Simulation summary

r²SCAN+rVV10 predicts that a gain peak (mostly the C-O stretch of CO bonded to Mo; the highest in wavenumber of 4 such) in the infrared difference spectrum (after less before, reacting groups only, field normal to the surface, 20 cm-1 line width) of the step Mo(CO)6 → Mo(CO)5* + CO on α-cristobalite SiO2(101) with a single-silanol density of 4.9 nm⁻² (supercell cross-section 1.6 nm²) (remark: such values missed their lab check in r2SCAN+rVV10; the product may have lower forms) has a harmonic wavenumber of 2137 1/cm.